Calculated properties

reaction [Zn(H2O)6]²⁺ + C2H7NO ⇌ [Zn(C2H7NO)(H2O)4]²⁺ + 2 H2O in aqueous solution, ligand, in any protonation state: ethanolamine by ωB97M-V/C-PCM//B3LYP-D4 with no outer waters (remark: the same calculation in ωB97M-V/SMD missed its lab check) -> log K for binding at 25 °C 7.8
HfO2 (Pca2_1), interstitial iron atom (Fe_i), at the lowest point of the migration energy curve by DFT-r2SCAN (remark: the supercell may bias an open shell's anisotropy; not checked against measurements) -> lowest eigenvalue of the elastic dipole tensor in charge state 0 (positive for lattice expansion) 12.6 eV, intermediate principal elastic dipole component, charge 0 (sign convention: positive = expansive) 13.6 eV, largest eigenvalue of the defect force-dipole tensor at charge 0 (positive when the defect expands the lattice) 16.4 eV
Si-Si bond cleavage in Si(SiH3)2(OH)-SiH3 (a cluster model of silicon) by HF in aqueous solution, no further explicit waters, etchant at 1 mol/L, direct path with no adduct by ωB97M-V/C-PCM//B3LYP-D4 (remark: this method missed its lab check) -> maximum Gibbs energy rise from the reactants or any minimum to a later transition state at 25 °C 163.1 kJ/mol, log₁₀(k_TST/s⁻¹) per bond (25 °C, [etchant] = 1 M) -15.8
InGaZnO4 (amorphous, quench rate = 270 K/ps), Zn atom (bonded to 3 O; to 5 O without the defect; 2.27 Å from the defect) at an O vacancy holding one H (charge +1; as H on metal; the missing O was bonded to 1 In and 2 Zn; nearest metals Zn at 1.8 Å, In at 2.2 Å, Zn at 2.3 Å, In at 2.8 Å and Ga at 3.1 Å) by HSE06 on r2SCAN geometries (remark: such values missed their lab check; a learned potential made the glass; includes a lasting rearrangement of the glass) -> ⁶⁷Zn quadrupole coupling C_Q (eQV_zz/h) 48.8 MHz
[Ru(C2H6NO)(H2O)4]2+ (solvent: water), octahedral, doublet, ligand bound by 1 alcohol O and 1 amine N; ligand, in any protonation state: ethanolamine by B3LYP-D4/C-PCM with 12 explicit outer waters -> mean bond length from Ru to the ligand's alcohol O 1.946 Å, average Ru–N(amine) bond length 2.086 Å, average Ru–Ow bond distance 2.097 Å, number of hydrogen bonds donated to outer-sphere water molecules 9, number of H-bonds accepted from outer-shell waters 2
bare Mo(110) surface, reaction Ru(C6H6)(chd) → Ru(C6H6)* + chd* (Ru(C6H6)(chd) = (benzene)(1,3-cyclohexadiene)ruthenium), cell footprint 1.12 nm², gas pressure set to 10 Pa by transition-state theory on rev-vdW-DF2//r2SCAN+rVV10 (remark: this method missed its lab check on sticking probabilities; crowded by its periodic images; from a constrained structure, not a true saddle; the adsorbed molecule has a nearly broken bond; the product can fall back, so it assumes a further step that takes 1 s; with estimated vibrations) -> log10 of the net rate per site in s⁻¹ at 150 °C, ignoring competing reactions 0.0, log10 of the net rate per site in s⁻¹ at 250 °C, ignoring competing reactions 0.3, log10 of the net rate per site in s⁻¹ at 350 °C, ignoring competing reactions 0.5, log10 of the net rate per site in s⁻¹ at 450 °C, ignoring competing reactions 0.6
aqueous-phase hydrolysis of the Ge-Si linkage by water in the GeH(SiH3)F-SiH3 cluster representing SiGe, 3 additional explicit water molecules, pure water, direct pathway without an adduct, not the lowest path found by ωB97M-V/SMD//B3LYP-D4 (remark: this method missed its lab check; ωB97M-V's barriers for Ge and SiGe are far above those from measured etch rates) -> maximum Gibbs energy rise from the reactants or any minimum to a later transition state at 25 °C 167.5 kJ/mol
Ru(cyclo[CCHCHCHCH]) adsorbed on Ru(0001) precovered with 3.9 N per nm², 1.02 nm² cell by RPBE//rev-vdW-DF2 (remark: the same calculation in rev-vdW-DF2 missed its lab check on clean surfaces; the layer rearranges into a higher form than its reference, and a lower one may exist; the search may have missed a lower arrangement of the layer) -> reaction energy of formation from solid ruthenium, gaseous CH4 and gaseous H2 7.51 eV